First-principles data

At the r2SCAN level, orthorhombic CsCdAlF6 (space group Imma) shows an energy above hull of 0.0 meV/atom, a cohesive energy of 4.46 eV/atom and a density of 4.51 g/cm³.